Calculated properties

bare MgO(100), ordered monolayer of the carboxylic acid C5H10O2 (R-COOH → RCOO* + H*, R = butyl, H* on a surface anion) by r2SCAN+rVV10 on rev-vdW-DF2 geometries (remark: not checked against measurements; a small difference, which magnifies errors) → grafting energy per additional molecule between grafting densities of 3.25 and 3.79 nm⁻² (negative = favourable) -1.5 eV, grafting energy per additional molecule between grafting densities of 3.79 and 4.55 nm⁻² (negative = favourable) -2.4 eV
Zn_Hf near the a-HfO2/a-InGaZnO4 interface, d = 1.3 Å from interface 2 into a-HfO2, local coordination 6 × O by HSE06 (remark: one site in one model; includes a wider rearrangement of the stack; involves a charge at which the stack's own anions bond to each other; this method missed its lab check) → effective correlation energy U (negative for negative-U behavior), charge state +1 -0.25 eV, effective correlation energy U (negative for negative-U behavior), charge state 0 0.86 eV, effective correlation energy U (negative for negative-U behavior), charge state -1 -0.53 eV
diamond cubic Si, Pt_Si-Sb_Si, charge 0, spin 1/2, about Cs symmetry, nucleus: Pt with 3 Si at 2.30 to 2.33 Å and 1 Sb at 2.55 Å, part of the defect and with the most spin by DD-PBE0 on HSE06 geometries (remark: transition-metal guests' couplings missed their lab check; much of the isotropic part may be the PAW potential's error; the orbital term is left out, and may be large) → isotropic hyperfine interaction a_iso with platinum-195 -223 MHz
AlSb (F-43m), O_Sb at the (111) intrinsic stacking fault, net charge +1 e by PBEsol on rescaled r2SCAN geometries (VASP) (remark: not checked against measurements; uncertain by about 0.005 eV from the potential step across the fault) → dopant segregation energy at the site closest to the fault plane, taken from the side of the polar fault with the lower dopant energy, negative values meaning segregation is favored -0.039 eV, dopant segregation energy at the most favorable site near the fault, taken from the side of the polar fault with the lower dopant energy, negative values meaning segregation is favored -0.049 eV
Re2 cluster on Ag(111), lowest-energy isomer identified, without surface reaction by RPBE (remark: the same calculation in r2SCAN+rVV10 missed its lab check) → energy gain per atom on clustering of isolated adatoms (positive if clustering is favourable) 1.49 eV, reaction energy for cluster(N) → cluster(N−1) + isolated adatom, all adsorbed 2.97 eV, excess energy per atom relative to the bulk metal 4.12 eV, energy released per atom on forming the adsorbed cluster from free gas-phase atoms (positive if exothermic) 2.93 eV
amorphous Ga-Zn oxide (Ga:Zn = 5:1), Zn atom (bonded to 4 O; 3.97 Å from the defect) at an O vacancy holding two H (charge +2; as one H on metal and a hydroxyl; the missing O was bonded to 2 Ga and 1 Zn; nearest metals Ga at 1.8 Å, Ga at 2.1 Å, Zn at 2.5 Å, Ga at 2.9 Å and Ga at 3.1 Å) by r²SCAN (remark: such values missed their lab check; a learned potential made the glass; the sign means little, as η is near 1) → nuclear quadrupole coupling constant C_Q of ⁶⁷Zn -28.1 MHz, EFG asymmetry parameter η 0.92
the aqueous cleavage of the Si-C bond of SiF3-CH2NH2 (a cluster model of a low-k film, as made or after a plasma) by water, 3 further explicit waters, in pure water, associative path by LC-ωPBE-D3(BJ)/SMD//B3LYP-D4 (remark: this method missed its lab check) → ΔG of the product complex vs. separated reactants (25 °C) -162.0 kJ mol⁻¹
RhAl (Pm-3m), Pt_Rh by optB86b-vdW on r2SCAN geometries (remark: not checked against measurements) → solution energy of Pt relative to bulk Pt and bulk Rh 0.51 eV
Au (Fm-3m), unsupported 0.71-nm-thick nanosheet with (111) faces, made, 3 atomic layers thick, top surface covered by an ordered hydrogen overlayer at 6.8 atoms nm⁻², T = 300 K, current ∥ [10-1] by RPBE on rescaled r2SCAN geometries (remark: not checked against measurements) → ballistic-limit G/W (chemical potential shift Δμ = -0.2 eV) 6.01 G₀/nm, ballistic-limit G/W (chemical potential shift Δμ = -0.1 eV) 6.37 G₀/nm, ballistic-limit G/W (chemical potential shift Δμ = +0.1 eV) 5.87 G₀/nm, ballistic-limit G/W (chemical potential shift Δμ = +0.2 eV) 5.94 G₀/nm
gas-phase DEA reaction NbFCl4 + e⁻ → NbCl4⁻ + F by CCSD(T)//ωB97X-D3(BJ) (remark: not checked against measurements; some of this molecule's thresholds have a large triples correction) → thermodynamic threshold (T = 0 K) 1.97 eV
alpha-Al2O3 (R-3c), C on O's site next to a vacancy of O, net spin 1 μB at charge +3 and 0 μB at charge +2 by DD-r2SCAN (remark: it has rearranged away from the named sites; one charge is never the lowest (negative U); such values missed their lab check) → vertical optical emission energy, conduction band to defect, charge +3 before capture 5.11 eV, vertical defect-to-conduction-band transition energy, initial charge +2 8.47 eV, vertical emission energy for radiative capture of a hole by the defect in charge state +2 1.68 eV, vertical excitation energy from the VBM to the defect level, initial charge state +3 5.04 eV
amorphous In-Ga-Zn-O (In:Ga:Zn = 3:1:1), O atom (neighbours Ga at 1.87 Å (which has 4 O), In at 2.09 Å (5 O), In at 2.16 Å (5 O)), pristine, quenched model 6, 1 eV broadening, energies calibrated against the measured ZnO peak by r2SCAN with a full core hole (remark: such values missed their lab check; a learned potential made the glass) → rising-edge energy at 0.25 Mb in the O K-edge absorption spectrum 531.90 eV, centroid energy of the O K-edge absorption spectrum between 528 and 548 eV 538.58 eV, photon energy of the 1st of 4 absorption maxima at the oxygen K edge 533.7 eV, absorption peak position E_peak at the O K edge (peak 2 of 4) 536.1 eV, position of the 3rd of 4 oxygen K-edge X-ray absorption peaks 542.1 eV, photon energy of the 4th of 4 absorption maxima at the oxygen K edge 545.4 eV
oxidation of the Si-H bond of SiH2(SiH3)-H by H2O2 in NH3-containing aqueous solution, SiH2(SiH3)-H modelling Si, 3 additional explicit water molecules, 1 M preassociated etchant, stepwise oxidation by r2SCAN-D4/SMD//B3LYP-D4 (remark: this method missed its lab check) → Gibbs free energy of the reactant complex relative to the separated reactants at 25 °C 28.5 kJ mol⁻¹, G(TS1) − G(separated reactants) for Si–O formation at 25 °C 57.6 kJ mol⁻¹, G(adduct intermediate) − G(separated reactants) at 25 °C 51.7 kJ mol⁻¹, relative Gibbs energy of TS2 at 25 °C (forming H–O, breaking Si–H and O–O, separated reactants = 0) 66.8 kJ mol⁻¹, ΔG of the product complex vs. separated reactants (25 °C) -392.1 kJ mol⁻¹
stack of α-In2Se3-type In2S3 (fourfold side up), α-In2Se3-type In2S3 (fourfold side down) and α-In2Se3-type In2S3 (fourfold side up) (bottom to top) in AcBbA BcCaB CbAaC stacking, stacking listed bottom to top, anions in uppercase by rev-vdW-DF2 (remark: not checked against measurements; this method probably binds layers somewhat too strongly) → binding energy per pair of adjacent layers 16.19 meV Å⁻²
H adatom on Cl-precovered, Al-terminated Al3Ti(110) (11.4 Cl/nm²), 1.4 nm² surface supercell by rev-vdW-DF2 (remark: the surface itself rearranges; the layer rearranges into a lower form than its reference; an adsorbed state may be short-lived; the layer has a lower arrangement that the search missed; may include a further rebuilding of the surface) → q_Bader(ads) -0.87 e, ΔΦ (after minus before adsorption) 0.00 eV, wavenumber of the stiffest harmonic adsorbate mode 1312 cm-1
amorphous In-Zn-O with In:Zn = 1:5, O atom (bonded to 1 In and 3 Zn; 2.81 Å from the defect) at an O vacancy (charge 0; the missing O was bonded to 2 In and 2 Zn; nearest metals In at 1.5 Å, Zn at 2.0 Å, In at 2.5 Å, Zn at 2.5 Å and Zn at 3.3 Å) by LAK on r2SCAN geometries (remark: such values missed their lab check; a learned potential made the glass; includes a lasting rearrangement of the glass) → ¹⁷O quadrupolar coupling constant C_Q 3.64 MHz
zinc-blende GaSb, Si_Sb-V_Sb, charge state 0, C1 symmetry by r²SCAN → average distance between the defect Si and its 4 neighbouring Ga atoms in a supercell of 64 lattice sites sampled at a single k-point 2.425 angstrom, total spin magnetic moment 0 Bohr magnetons
hydroxylated monoclinic HfO2(-111), with 2.3 terminal OH and 2.3 bridging OH per nm², band of the Hf-O stretch of O bonded to three Hf and Mo (mixed with the Hf-O stretch of O bonded to Hf and Mo; Mo-O stretch of O bonded to three Hf and Mo; one mode per cell) at the reacting site before the step O-H* + O-MoO2Cl* → (O)2MoO2* + HCl (earlier: MoO2Cl2 binds at O-H and loses Cl as HCl), 1.3 nm² cell by r2SCAN+rVV10 (remark: such values missed their lab check in r2SCAN+rVV10; other bonds also changed, which the equation doesn't show; less sure, as it couples to atoms that were held) → ω_harm 540 cm-1, harmonic frequency ω of the deuterated analog (D for H) 540 cm-1
a-Ga-Sn-O (Ga:Sn = 1:1) containing an H_i defect by DD-PBE0 (remark: a learned potential made the glass; not checked against measurements; some of its traps are shallow in r2SCAN, and may ionise in a larger cell) → SD over sites of E(OH beside 2 trapped e⁻) − E(hydride) at q = -1 0.46 eV
the reaction SiH4* + F* → SiH3* + HF* on Si/Ti-terminated C54-TiSi2(131) (axes a < b < c) by harmonic transition-state theory on r2SCAN+rVV10//rev-vdW-DF2 (remark: the same calculation in rev-vdW-DF2 missed its lab check on barriers; a lower path, on which other bonds change too, may exist) → log10 of the forward rate constant in s⁻¹ at 200 °C, per site at unit coverages -7.3, log10 of the forward rate constant in s⁻¹ at 300 °C, per site at unit coverages -3.7, log10 of the forward rate constant in s⁻¹ at 400 °C, per site at unit coverages -1.2, base-10 logarithm of the per-site reverse rate constant in s⁻¹ at 300 °C and unit coverages 3.1
substitutional Al on a Si site at the C54 TiSi2(001)/Ta-terminated WC-type TaN(0001) coincidence interface, area per solute 1.38 nm², commensurate at 7:19 surface cells, twist angle of 4.2°, in-plane strains of -1.2% and -1.8% in TaN, lattice axes labelled a < b < c by RPBE (remark: the same calculation in r2SCAN missed its lab check; an idealized interface, with no sites tried inside the TaN; the conductor would break within itself first) → Rice-Wang embrittlement energy per solute atom, signed negative for embrittlers and positive for cohesion enhancers, solute ending up on the TiSi2 fracture surface -0.44 eV
reaction of HF with the hafnium silicate model compound Hf(OSiH3)2(OH)-OSiH3 to break the Hf–O bond under aqueous conditions, explicit solvation by 3 further H2O, 1 mol dm⁻³ etchant, mechanism in which the metal first coordinates the new ligand by ωB97M-V/SMD//B3LYP-D4 (remark: this method missed its lab check; the metal has fewer neighbors than in many solids, so may react far more easily than its film; the metal may hold too few waters; ωB97M-V's barriers on metals are below measured ones; forms with a further bridge, which can be much lower, were left out) → ΔG‡ at 25 °C (maximum rise in G from the reactants or any prior minimum) 60.3 kJ mol⁻¹, log10(k_Eyring/s⁻¹) per bond at 25 °C with 1 mol/L etchant 2.2
gaseous AlH2(NMe3), name: dihydrido(trimethylamine)aluminium by G0W0@ωB97X-D3(BJ)//ωB97X-D3(BJ) (remark: not checked against measurements) → vertical ionization energy from occupied level 7 (counted from the HOMO, degenerate levels as one) 13.2 eV, vertical ionization energy from occupied level 8 (counted from the HOMO, degenerate levels as one) 14.0 eV, vertical ionization energy from occupied level 9 (counted from the HOMO, degenerate levels as one) 14.3 eV, vertical ionization energy from occupied level 10 (counted from the HOMO, degenerate levels as one) 15.1 eV, vertical ionization energy from occupied level 11 (counted from the HOMO, degenerate levels as one) 17.0 eV, vertical ionization energy from occupied level 12 (counted from the HOMO, degenerate levels as one) 17.7 eV
amorphous In-Ga-Zn oxide (In:Ga:Zn = 4:1:1), O atom (bonded to 2 In, 1 Ga and 1 Zn; 2.91 Å from the defect) at an O vacancy holding one H (charge +1; as H on metal; the missing O was bonded to 2 In and 1 Ga; nearest metals Ga at 1.7 Å, In at 2.4 Å, In at 2.6 Å, In at 3.3 Å and In at 3.6 Å) by LAK on r2SCAN geometries (remark: such values missed their lab check; a learned potential made the glass) → ¹⁷O quadrupolar coupling constant C_Q -3.18 MHz
chd* → cyclo[CH2CHCHCHCHCH]* + H* on Ru(0001) with 2.0 CH2CHCHCH2 nm⁻² preadsorbed, 1.02 nm² cell, chd: 1,3-cyclohexadiene by r2SCAN+rVV10//rev-vdW-DF2 (remark: the same calculation in rev-vdW-DF2 missed its lab check on clean surfaces' barriers; the barrier may be too high, as the path starts above the reactants' lowest state; any barrier to entering the layer is left out) → apparent activation energy relative to the gas-phase reactant -1.91 eV
InGaZnO4 in the amorphous state, Ga atom (bonded to 4 O; 3.73 Å from the defect) at interstitial H (charge +1; as a hydroxyl; nearest metals Ga at 2.6 Å, In at 2.7 Å, In at 2.7 Å, Ga at 3.0 Å and Zn at 3.4 Å) by HSE06 on r2SCAN geometries (remark: such values missed their lab check; a learned potential made the glass; includes a lasting rearrangement of the glass) → ⁷¹Ga QCC (C_Q) 21.5 MHz
bare (110)-oriented tantalum surface, surface Ta atom (bonded to 10 Ta, and to S of the adsorbate; level with the adsorbate-free surface's top heavy atom; one of 3 alike) beside reacted H2S (split into S (on Ta) and 2 × H (on Ta)), coverage = 0.81/nm2 by PBEsol ΔSCF on r2SCAN+rVV10 geometries (remark: other products may be lower) → Ta 4f7/2 core-level binding energy relative to EF (calibrated against one experimental peak) 21.93 eV, Ta 4f7/2 chemical shift referenced to the substrate's own Ta 4f7/2 line 0.36 eV
bilayer of HfSSe (S-Hf-Se from the bottom) on HfSSe (Se-Hf-S from the bottom) in AcB CaB stacking, stacking listed bottom to top, anions in uppercase by optB86b-vdW (remark: not checked against measurements) → vacuum-aligned VBM (upper-side vacuum) -5.857 eV, conduction band minimum relative to the top vacuum level -5.212 eV
beta-Si3N4, Mg_Si-Ti_Si, charge -1, spin 1/2, about C1 symmetry, nucleus: Mg with 4 N at 1.93 to 2.02 Å, part of the defect, 2.02 Å from the atom with the most spin by r2SCAN on HSE06 geometries → magnesium-25 quadrupole coupling constant eQV_zz/h 7.84 MHz, Voronoi spin population of the atom -0.002 electrons
gas-phase dissociative ionization e⁻ + NbF5(NCMe) → NbF5 + MeCN⁺ + 2 e⁻, NCMe: acetonitrile by ωB97M-V//ωB97X-D3(BJ) (remark: not checked against measurements) → thermodynamic threshold (T = 0 K) 12.73 eV
polar orthorhombic (Pca21) Hf0.75Zr0.25O2 with Ge on 6.25% of the cation sites, fully relaxed, one Hf23Zr7Ge2O64 special quasirandom structure (SQS), single-domain, x_1 along the long axis and x_3 along P, with P referenced to fluorite by HSE06 (remark: not checked against measurements) → 33 component of the piezoelectric stress tensor e -1.87 C m⁻², 31 component of the piezoelectric stress tensor e -3.07 C m⁻², 32 component of the piezoelectric stress tensor e -1.71 C m⁻², 15 component of the piezoelectric stress tensor e -0.66 C m⁻², 24 component of the piezoelectric stress tensor e 0.64 C m⁻²
loss of one Cl atom from adsorbed AlCl2 to the Al/Ru-terminated RuAl(110) surface, leaving AlCl* and Cl* by harmonic transition-state theory on rev-vdW-DF2 (remark: this method missed its lab check on barriers) → log10 of the forward rate coefficient in s⁻¹ at 200 °C 11.2, log10 of the forward rate coefficient in s⁻¹ at 300 °C 11.4, log10 of the forward rate coefficient in s⁻¹ at 400 °C 11.6, base-10 logarithm of the per-site reverse rate constant in s⁻¹ at 300 °C and unit coverages 10.1